Al1 Co1 Mn1 Si1 (F4̄3m)
functional: vdW-DF-C09
remark: without LO-TO splitting
top zone-centre optical mode: 381 cm⁻¹

Ni2 Sr1 Ti1 Zn1 (Amm2), (001) in-plane biaxial strain of -2%
functional: PET-OMat-S (machine-learned potential)
E_strain: 3.396 meV atom⁻¹
average in-plane normal stress (+ tensile, − compressive): -1.509 GPa